Calculated properties

According to vdW-DF2, Cd(Ag) in AgZr₃ (Pm3̄n) (1 in 8) (remark: doubtful: it includes the strain energy of another functional's geometry) has a ΔE_sub of -0.1 eV.
At the optB88-vdW level, Nb(Mo) in MoBi₂O₆ (P4₂/mnm) (1 in 4) (remark: doubtful: it includes the strain energy of another functional's geometry) shows a ΔE_sub of -1.5 eV.
At the DFT (PBEsol) level, Mn(Co) (next to 4 Co and 4 Ir) in GaCo₂Ir (F4̄3m) (1 in 16) shows a ΔE_sub of -0.7 eV.
At the mBEEF level, Sb(Sn) in SnPbS₂ (P1̄) (1 in 8) (remark: doubtful: it includes the strain energy of another functional's geometry) shows a ΔE_sub of 0.8 eV.
At the DFT (PBEsol) level, Pd(Zr) (4-fold site) in Zr₃GeO₈ (I4̄2m) (1 in 12) shows a ΔE_sub of 10.6 eV.
According to r2SCAN meta-GGA, Mn(Sb) in Sc₄SbS₃ (P6₃/mmc) (1 in 6) (remark: doubtful) has a ΔE_sub of 2.8 eV.
At the PET-OMat-S (machine-learned potential) level, Co substituting for Ag in AgNiTe2 (R-3m) (1 in 7) shows a ΔE_sub of 0.6 eV.
At the PBEsol+D3 level, Zn(Cu) in Hg₂CuBSe₄ (I4̄) (1 in 5) (remark: doubtful: it includes the strain energy of another functional's geometry) shows a ΔE_sub of -0.1 eV.
At the MACE-MPA-0+D3(BJ) (machine-learned potential) level, Ge(B) in AlBN₂ (P3m1) (1 in 9) shows a ΔE_sub of 1.5 eV.
According to HSE06 hybrid DFT, In(Hf) (site 1 of 3) in SnHf₃O₈ (P2) (1 in 6) (remark: doubtful: it includes the strain energy of another functional's geometry) has a ΔE_sub of 9.1 eV.
According to r2SCAN meta-GGA, Mg substituting for Ti in TiSi2 (P3212) (1 in 9) has a ΔE_sub of 2.8 eV.
According to rev-vdW-DF2, Te(S) (site 1 of 3) in Zn₄Cd₂S₃Se₃ (P3m1) (1 in 12) (remark: doubtful: it includes the strain energy of another functional's geometry) has a ΔE_sub of 0.8 eV.